{"compound": "trigonal ordered Si0.5Sn0.5", "space_group": "No. 164", "method": "GGA-PBEsol", "lattice constant a [Å]": 4.150, "lattice constant c [Å]": 7.089, "density [g/cm³]": 4.611, "mean distance to the nearest neighbour [Å]": 2.532, "shortest distance from Sn to another atom [Å]": 2.590}
{"compound": "orthorhombic BiCl2Cu3P2", "space_group": "No. 42", "system": "at 3 gigapascals", "method": "GGA-PBE", "lattice constant a [Å]": 6.168, "lattice constant b [Å]": 8.557, "lattice constant c [Å]": 11.98, "density [g/cm³]": 5.591, "mean distance to the nearest neighbour [Å]": 2.317, "mean distance from the Bi site to its 2 nearest neighbours [Å]": 2.790}
{"compound": "rhombohedral AlGaIn2Sb4", "space_group": "No. 160", "system": "biaxial ε∥ = +3%, (0001) plane", "method": "GGA-PBEsol", "lattice constant a [Å]": 4.615, "lattice constant c [Å]": 43.09, "density [g/cm³]": 5.099, "mean distance to the nearest neighbour [Å]": 2.729, "shortest distance from In to its first shell of neighbours [Å]": 2.823, "longest distance from In to its first shell of neighbours [Å]": 2.831}
{"compound": "orthorhombic CaFeOS", "space_group": "No. 36", "system": "at 2 gigapascals", "method": "GGA-PBE", "lattice constant a [Å]": 3.721, "lattice constant b [Å]": 6.463, "lattice constant c [Å]": 10.93, "density [g/cm³]": 3.637, "mean distance to the nearest neighbour [Å]": 2.066, "shortest distance from S to its first shell of neighbours [Å]": 2.250}
{"compound": "monoclinic Co2Ge3Ni2Si", "space_group": "No. 6", "method": "GGA-PBEsol", "lattice constant a [Å]": 5.246, "lattice constant b [Å]": 3.302, "lattice constant c [Å]": 5.828, "density [g/cm³]": 7.915, "mean distance to the nearest neighbour [Å]": 2.299, "β of the conventional cell [°]": 90.12}
{"compound": "rhombohedral ordered Hf0.5Zr0.5O2", "space_group": "No. 166", "method": "GGA-PBEsol", "lattice constant a [Å]": 3.572, "lattice constant c [Å]": 17.50, "density [g/cm³]": 8.598, "mean distance to the nearest neighbour [Å]": 2.182, "shortest distance from Zr to another atom [Å]": 2.190}
{"compound": "MgZnO2", "space_group": "R-3m", "system": "-1.5% biaxial strain in the (0001) plane", "method": "GGA-PBE", "lattice constant a [Å]": 2.997, "lattice constant c [Å]": 14.94, "density [g/cm³]": 5.218, "mean distance to the nearest neighbour [Å]": 2.119, "shortest distance from Mg to its first shell of neighbours [Å]": 2.107, "longest distance from Mg to its first shell of neighbours [Å]": 2.107}
{"compound": "orthorhombic NbS4V", "space_group": "No. 65", "method": "GGA-PBEsol", "lattice constant a [Å]": 8.216, "lattice constant b [Å]": 8.277, "lattice constant c [Å]": 3.216, "density [g/cm³]": 4.132, "mean distance to the nearest neighbour [Å]": 2.330, "shortest distance from V to another atom [Å]": 2.289}